According to r²SCAN+rVV10, a surface Mo atom (bonded to 2 O and 10 Mo, and to N of the adsorbate; 1.0 Å below the adsorbate-free surface's top heavy atom) beside the adsorbed product of the step Ti(NMe2)4 → Ti(NMe2)3* + NMe2* on half-monolayer (2×1) phase of O in triply coordinated sites on Mo(110) (coverage 0.89 per nm²) (remark: the product may have lower forms) has a minimum Mo–O bond length of 2.08 Å, a maximum Mo–O bond length of 2.10 Å, a shortest Mo–Mo bond of 2.57 Å, a length of the longest molybdenum–molybdenum bond of 3.25 Å and a length of the Mo-N bond to the adsorbed species of 2.21 Å.
At the r²SCAN+rVV10 level, a Mo atom (in ClMoO2; bonded to 2 O and Cl, and to 2 O of the surface) of the adsorbed product of the step MoO2Cl2 → MoO2Cl* + Cl* on clean monoclinic HfO$_{2}$($\bar{1}$11) surface (coverage 0.76 per nm²) (remark: the product may have lower forms) shows a minimum Mo–O bond length of 1.72 Å, a maximum Mo–O bond length of 1.76 Å, a bond length d(Mo-Cl) of 2.25 Å, a shortest Mo–O bond length to the surface of 1.84 Å, a maximum bond length r$_{max}$(Mo–O_surf) of 2.24 Å and a height h above the top non-H atom of the adsorbate-free slab of 1.0 Å.